{"compound": "4H-SiC(000-1) with one H on each top C atom, after adsorbing 2.0 HCl per nm²", "system": "0.98 nm² cell", "method": "HSE06//r2SCAN+rVV10", "remark": "a rebuilt layer, which a real surface needn't reach; on the hexagonally stacked one of this polytype's two terraces; r2SCAN+rVV10 missed its lab check on level shifts", "vacuum potential energy step change from the unmodified surface, relative to the deep-slab potential [eV]": 1.34}
{"compound": "Si(100)-(2×1), with one Br on each dimer atom, after replacing 1.7 Br per nm² by F", "system": "1.18 nm² cell", "method": "r2SCAN+rVV10", "remark": "this method missed its lab check on level shifts", "vacuum potential energy step change from the unmodified surface, relative to the deep-slab potential [eV]": 0.14}
{"compound": "initially bare monoclinic WO3 (001) surface at a HF coverage of 3.7 nm⁻²", "system": "1.08 nm² cell", "method": "HSE06//r2SCAN+rVV10", "vacuum potential energy step change from the unmodified surface, relative to the deep-slab potential [eV]": 0.13}
{"compound": "β-Si3N4(10-10) with 4.5 NH2 and 4.5 NH per nm², after adsorbing 3.0 HF per nm²", "system": "1.32 nm² cell", "method": "HSE06//r2SCAN+rVV10", "vacuum potential energy step change from the unmodified surface, relative to the deep-slab potential [eV]": 0.12}
{"compound": "initially bare hexagonal La2O3(0001) after adsorption of 0.8 HF per nm²", "system": "1.20 nm² cell", "method": "RPBE//r2SCAN+rVV10", "remark": "a rebuilt layer, which a real surface needn't reach", "vacuum potential energy step change from the unmodified surface, relative to the deep-slab potential [eV]": -0.01}
{"compound": "diamond(100)-(2×1), with one H on each dimer atom, after replacing 4.0 H per nm² by Cl", "system": "1.01 nm² cell", "method": "RPBE//r2SCAN+rVV10", "remark": "r2SCAN+rVV10 missed its lab check on level shifts", "vacuum potential energy step change from the unmodified surface, relative to the deep-slab potential [eV]": 1.39}